First-principles data

HISS run on N vacancy with added 2 F near the interface of pseudomorphic Al0.25Ga0.75N on GaN(0001), 1.6 Å from the Al0.25Ga0.75N/Ga-face GaN(0001) interface (interface 1), on the GaN side (remark: one site in one model; not checked against measurements) finished: −ΔE for the capture of 2 free F atoms, with q = +1 before and after capture = 8.68 eV, binding energy relative to 2 atomic F (positive if bound), E_F = 0 at the GaN VBM = 6.90 eV, E_b(2 F), free-atom reference, positive if bound, E_F = E_VBM + E_g/2 of GaN = 8.68 eV, binding energy of 2 F atoms with respect to free atoms, positive for bound, Fermi level at the GaN conduction-band edge = 7.82 eV
PBEsol run on zinc-blende ZnS(110) with 1 ML of H2S (one per surface Zn), one-third dissociated into SH and H, band of the antisymmetric S-H stretch of hydrogen-bonded SH2 bonded to Zn (one mode per cell) at the reacting site after the step S-H* + MoO2Cl2 → S-MoO2Cl* + HCl, cell area 1.2 nm² (remark: not checked against measurements; the product may have lower forms; rough, from few k-points) finished: infrared intensity per cell, sum of the two in-plane polarizations = 2400 km/mol
r2SCAN run on Au at an Zr site in a-ZrB2, site-averaged (remark: a learned potential made the glass) finished: Bader charge on the Au atom = -0.59 e, Bader region volume of the Au atom = 20.0 Å^3, magnetic moment of Au = 0 μB, shortest interatomic distance from Au = 2.27 angstrom
r2SCAN run on amorphous oxide with a metal composition of In:Ga:Zn = 1:1:2, O atom (bonded to 1 Ga and 3 Zn; 2.92 Å from the defect) at an O vacancy holding one H (charge +1; as H on metal; the missing O was bonded to 2 Ga and 1 Zn; nearest metals Ga at 1.8 Å, Zn at 2.2 Å, Ga at 2.9 Å, Zn at 3.1 Å and Zn at 3.2 Å) (remark: such values missed their lab check; a learned potential made the glass; includes a lasting rearrangement of the glass; the sign means little, as η is near 1) finished: oxygen-17 quadrupolar coupling C_Q = 2.48 MHz, electric-field-gradient (EFG) asymmetry η = 0.91
harmonic transition-state theory on r2SCAN+rVV10//rev-vdW-DF2 run on the reaction SiH2I2* → SiHI2* + H* on Si-terminated C54-TiSi2(111) precovered with 10.3 Cl per nm², 1.36 nm² cell (remark: the same calculation in rev-vdW-DF2 missed its lab check on clean surfaces' barriers; the surface itself rearranges; the layer rearranges into a lower form than its reference; the layer has a lower arrangement that the search missed; counts from the reactant's rearranged layer; may include a further rebuilding of the surface; the barrier may be too low, as DFT didn't follow the whole path) finished: lg(k_fwd/s⁻¹) at 200 °C = -3.7, lg(k_fwd/s⁻¹) at 300 °C = -0.7, lg(k_fwd/s⁻¹) at 400 °C = 1.3
PBEsol on r2SCAN geometries run on NbSi2 (niobium disilicide) (space group No. 180), Pd substituting for Si, chemical-potential range limited by precipitation of the pure elements or by vacancies forming spontaneously, without other compounds as competing phases (remark: not checked against measurements) finished: solution energy of Pd under Nb-rich conditions, relative to bulk Pd = 0.19 eV, solution energy of Pd under Si-rich conditions, relative to bulk Pd = 1.18 eV
r2SCAN run on amorphous oxide with a metal composition of In:Ga:Zn = 3:2:1, 12 O atoms (those within 4 Å of the defect) at an O vacancy (charge 0; the missing O was bonded to 1 In, 1 Ga and 1 Zn; nearest metals Zn at 1.6 Å, Ga at 1.6 Å, In at 2.2 Å, Ga at 3.2 Å and Ga at 3.7 Å) (remark: not checked against measurements; a learned potential made the glass) finished: mean initial-state chemical shift in O 1s binding energy with respect to the same sites in the defect-free host = -0.02 eV
binary-encounter-Bethe (BEB) theory on G0W0 levels//ωB97X-D3(BJ) run on gaseous CrBr4, name: chromium tetrabromide (remark: not checked against measurements) finished: peak electron-impact TICS = 20.0 Å², electron energy at the peak of the ionisation cross section = 65 eV
rev-vdW-DF2 run on reaction of adsorbed MoO2Br2 with adsorbed Zn to give adsorbed MoO2Br and adsorbed ZnBr on Mo(110) pre-covered with 14.3 Zn atoms per nm², surface cell area 1.12 nm² (remark: this method missed its lab check on clean surfaces' barriers; the top lies below the separated reactants or products) finished: barrier height from the separately adsorbed reactants = -0.06 eV
r2SCAN run on amorphous oxide with a metal composition of In:Ga:Zn = 1:3:6, O atom (bonded to 2 Ga and 1 Zn; 3.56 Å from the defect) at an O vacancy holding two H (charge +2; as one H on metal and a hydroxyl; the missing O was bonded to 1 Ga and 3 Zn; nearest metals Ga at 1.6 Å, Zn at 2.1 Å, Zn at 2.1 Å, Zn at 2.6 Å and In at 3.4 Å) (remark: such values missed their lab check; a learned potential made the glass) finished: oxygen-17 quadrupolar coupling C_Q = 4.55 MHz, electric-field-gradient (EFG) asymmetry η = 0.12
RPBE//rev-vdW-DF2 run on reaction Co(acac)2(g) + 2 SiH2I2(g) → CoSi2(s) + 3/2 CH3CCC(CH3)O(g) + 5/2 CO(g) + 5/2 H2(g) + 4 HI(g), acac: acetylacetonate (remark: this method missed its lab check, putting depositions too far uphill) finished: E_elec(products) − E_elec(reactants) = 6.77 eV, thermodynamic driving force as ΔG of reaction at 200 °C, each gas at 1 bar = 0.56 eV, thermodynamic driving force as ΔG of reaction at 300 °C, each gas at 1 bar = -0.53 eV, thermodynamic driving force as ΔG of reaction at 400 °C, each gas at 1 bar = -1.63 eV
PBEsol run on α-cristobalite SiO2(101) with 4.9 single silanols per nm², band of the bend of OH bonded to Hf and Si (mixed with the O-C stretch of CH3 bonded to O; one mode per cell) at the reacting site after the step O-Hf(OMe)3* + H2S → O-Hf(OMe)2(SH)* + MeOH (earlier: Hf(OMe)4 monomer binds at O-H and loses OMe as MeOH), 1.6 nm² cell (remark: not checked against measurements; the product may have lower forms; rough, from few k-points) finished: infrared intensity per cell, sum of the two in-plane polarizations = 96 km/mol
optB88-vdW//rev-vdW-DF2 run on RhCl(PF3)2 adsorbed on Rh(211) with an Al precoverage of 5.6 nm⁻², surface cell area 1.78 nm² (remark: the same calculation in rev-vdW-DF2 missed its lab check on clean surfaces; an adsorbed state may be short-lived; it may split as it lands; a bond is so stretched that an adsorbate may be little more than its pieces; the clean surface was searched harder than the layer) finished: change in adsorbate binding energy from the clean surface (positive = weakened, negative = strengthened) = 0.32 eV
DD-RSH-CAM run on MgSe4Zn3 (space group No. 215), interstitial H atom, alloy with ordered site occupancies finished: closest hydrogen–selenium distance, charge state +1 = 1.48 angstrom, closest hydrogen–zinc distance, charge state -1 = 1.72 angstrom
DD-PBE0 on HSE06 geometries run on C-type yttrium sesquioxide, Ni substituting for Y, charge 0, spin 1/2, on the Y site with 6 O at a mean 2.28 Å, about Ci symmetry, nucleus: Ni with 4 O at 2.00 Å, part of the defect and with the most spin finished: N↑ − N↓ in the atom's Voronoi cell = 1.144 electrons
LAK on r2SCAN geometries run on amorphous oxide with a metal composition of In:Ga:Zn = 2:1:2, In atom (bonded to 6 O; 2.50 Å from the defect) at interstitial H (charge +1; as a hydroxyl; nearest metals In at 2.5 Å, In at 2.5 Å, In at 2.7 Å, Zn at 3.0 Å and In at 3.3 Å) (remark: such values missed their lab check, which had only other elements; a learned potential made the glass) finished: ¹¹⁵In nuclear quadrupole coupling constant (C_Q) = 253 MHz